PtGe2, film with its surfaces parallel to the (010) planes, about 12 Å thick, with lead in place of the outermost germanium
functional: r²SCAN
calculated band gap: 0.00 eV